Computed values

Formula; Space group; Case; Method; Remark; Result
CsAgZrF6; P312; neutral F vacancy, 54-atom cell; N12; doubtful; "net spin magnetic moment per cell 0.000 μB; maximum site-projected spin moment 0.000 μB"
HgZn5S6; P3m1, No. 156; phosphorus on the sulfur site (site 5 of 6), 1 out of 24; BEEF-vdW; doubtful: the moment doesn't fit the electron count, so bands are partly filled on this k-mesh; "net spin magnetic moment per cell 0.556 μB; maximum site-projected spin moment 0.101 μB"
Rb2AgCrCl6; P1; -; DFT-PBEsol; -; "net spin magnetic moment per cell 9 μB; maximum site-projected spin moment 2.768 μB"
MgNi2; Fd-3m, No. 227; manganese on the nickel site, 1 out of 16; AM05; doubtful; net spin magnetic moment per cell 2.983 μB
CaZrF6; Cmme, No. 67; neutral calcium vacancy defect, 32 atoms per supercell; r²SCAN+D3(BJ); -; "net spin magnetic moment per cell 2 μB; maximum site-projected spin moment 0.473 μB"
NiC2N2S2; C2/m, No. 12; neutral nitrogen-on-sulfur antisite, 42 atoms per supercell; DFT (LDA); doubtful: the moment doesn't fit the electron count, so bands are partly filled on this k-mesh; "net spin magnetic moment per cell 10.55 μB; maximum site-projected spin moment 1.239 μB"
hexagonal GaTe; P6_3/mmc, No. 194; manganese on the tellurium site, 1 out of 16; DFT (LDA); -; "net spin magnetic moment per cell 3 μB; maximum site-projected spin moment 3.695 μB"
reidite (ZrSiO4); I41/a; Sb substituting for Si, 1 in 8; DFT-PBEsol; -; "net spin magnetic moment per cell 1 μB; maximum site-projected spin moment 0.173 μB"
Ba2SrCl6; P-62m, No. 189; sulfur on the chlorine site (12-fold site), 8.33% S-doped; BLYP+D3; -; "net spin magnetic moment per cell 1 μB; maximum site-projected spin moment 0.748 μB"
pseudobrookite-type Al2TiO5; -; nickel on the aluminum site, 1 out of 12; DFT-PBEsol; -; "net spin magnetic moment per cell 1 μB; maximum site-projected spin moment 0.726 μB"
V2CrGaO6; R3, No. 146; manganese on the vanadium site (site 1 of 2), 1 out of 8; DFT (r2SCAN); -; "net spin magnetic moment per cell 6 μB; maximum site-projected spin moment 3.933 μB"
β-Si3N4; P63/m; Li substituting for Si, 1 in 18; DFT-PBEsol; doubtful: the moment doesn't fit the electron count, so bands are partly filled on this k-mesh; "net spin magnetic moment per cell 1.672 μB; maximum site-projected spin moment 0.432 μB"
paramontroseite VO2; Pnma, No. 62; ruthenium on the vanadium site, 25% Ru-doped; hybrid DFT (HSE06); doubtful; "net spin magnetic moment per cell 1 μB; maximum site-projected spin moment 1.321 μB"
ReSSe; I-4m2; Br substituting for S, 1 in 8; WC; doubtful: the moment doesn't fit the electron count, so bands are partly filled on this k-mesh; "net spin magnetic moment per cell 0.889 μB; maximum site-projected spin moment 0.252 μB"
chalcopyrite ZnSiAs2; -; manganese on the silicon site, 1 out of 10; r²SCAN+rVV10; -; "net spin magnetic moment per cell 3 μB; maximum site-projected spin moment 3.697 μB"
tetragonal SrHfO3; I4/mcm; Na substituting for Hf, 12.5% Na; DFT-PBEsol; -; "net spin magnetic moment per cell 2.998 μB; maximum site-projected spin moment 0.311 μB"
SbTaO4; Pnna, No. 52; nitrogen on the oxygen site (2-fold site), 6.25% N-doped; LAK; -; "net spin magnetic moment per cell 1 μB; maximum site-projected spin moment 0.577 μB"
K2Ag2TiSe4; C222; Ba substituting for K, 1 in 8; DFT-PBEsol; doubtful: the moment doesn't fit the electron count, so bands are partly filled on this k-mesh; "net spin magnetic moment per cell 0.552 μB; maximum site-projected spin moment 0.114 μB"
InGa3Al2N6; P3m1, No. 156; neutral nitrogen vacancy defect (site 4 of 6), 36 atoms per supercell; DFT-PBEsol; doubtful; "net spin magnetic moment per cell 0.123 μB; maximum site-projected spin moment 0.014 μB"
Fe3Al2Si3; P-1; Te substituting for Al (13-fold site), 1 in 8; r²SCAN+rVV10; doubtful; "net spin magnetic moment per cell 3 μB; maximum site-projected spin moment 0.976 μB"
RbBiF6; R-3; neutral F vacancy, 24-atom cell; TASK; -; "net spin magnetic moment per cell 1 μB; maximum site-projected spin moment 0.237 μB"
cubic Rb2TiF6; -; neutral native titanium interstitial, 36 atoms per supercell; DFT-PBEsol; -; "net spin magnetic moment per cell 4 μB; maximum site-projected spin moment 1.377 μB"
GaSe; P-6m2, No. 187; boron on the selenium site (site 1 of 2), 1 out of 16; BEEF-vdW; doubtful: the moment doesn't fit the electron count, so bands are partly filled on this k-mesh; "net spin magnetic moment per cell 0.557 μB; maximum site-projected spin moment 0.029 μB"
PdSO4; C2/c, No. 15; hydrogen on the oxygen site (site 2 of 2), 1 out of 32; DFT (r2SCAN); -; "net spin magnetic moment per cell 1 μB; maximum site-projected spin moment 0.632 μB"
Nb3Te4; P6_3/m, No. 176; manganese on the niobium site, 1 out of 18; HSE12; -; "net spin magnetic moment per cell 4.794 μB; maximum site-projected spin moment 4.475 μB"
Cs3H2F; P-3m1; neutral Cs interstitial, 24-atom cell; r²SCAN+D3(BJ)-ATM; -; "net spin magnetic moment per cell 1 μB; maximum site-projected spin moment 0.035 μB"
CrNiF6; R-3, No. 148; oxygen on the fluorine site, 1 out of 24; SCAN+rVV10; -; "net spin magnetic moment per cell 1 μB; maximum site-projected spin moment 1.983 μB"
In2Ga2SeTe3; P3m1, No. 156; lead on the indium site (site 1 of 2), 1 out of 8; DFT (LDA); doubtful: the moment doesn't fit the electron count, so bands are partly filled on this k-mesh; "net spin magnetic moment per cell 0.571 μB; maximum site-projected spin moment 0.096 μB"
Sc3In3Al2N8; P3m1, No. 156; neutral scandium vacancy defect, 32 atoms per supercell; r²SCAN+rVV10; -; "net spin magnetic moment per cell 3 μB; maximum site-projected spin moment 0.614 μB"
Ga6NP5; P3m1; neutral P vacancy (site 5 of 5), 48-atom cell; DFT-PBEsol; doubtful; "net spin magnetic moment per cell 0.333 μB; maximum site-projected spin moment 0.030 μB"
Mg2HgS3; Fdd2, No. 43; antimony on the mercury site, 1 out of 4; r²SCAN+D3(BJ)-ATM; -; "net spin magnetic moment per cell 1 μB; maximum site-projected spin moment 0.312 μB"
KNiAu3C6N6; P312; B substituting for C, 1 in 12; DFT-PBEsol; -; "net spin magnetic moment per cell 3 μB; maximum site-projected spin moment 1.557 μB"